First-principles data

Formula & Space group & Method & Result \\
\hline
Ba5 Pb4 Ra3 & Pm, #6 & r²SCAN+rVV10 & calculated dE_g/d ln V -0.58 eV; bandgap shift per unit pressure 30.5 meV per GPa; calculated dE_g^dir/d ln V -0.58 eV \\
Ca1 Ru1 Si1 & P4/nmm, #129 & r2SCAN meta-GGA & shear modulus 48 GPa; E 118 GPa \\